DFT results

trigonal ordered W0.5Mo0.5S1.25Te0.75 [P3m1] by r²SCAN+D3(BJ) → lattice parameter along the a axis 3.303 Å, c lattice constant 26.01 Å
monoclinic ZrSiO4 (zirconium silicate) [C2/c] by r²SCAN → lattice parameter along the a axis 6.706 Å, b-axis lattice constant 10.53 Å, c lattice constant 4.742 Å, density ρ 5.143 g/cm^3, mean distance to the closest neighbouring atom 1.734 Å, average nearest-neighbor distance around Zr (CN = 8) 2.211 Å [lab value: ZrSiO4 (phase not stated): density = 4.6 g/cm³ (293 K)]